We ran MACE-MPA-0 (machine-learned potential) on MgCd2Sn3O6 (P3m1) and found that its lowest optical phonon at the zone centre (negative if imaginary) is -35.56 cm⁻¹.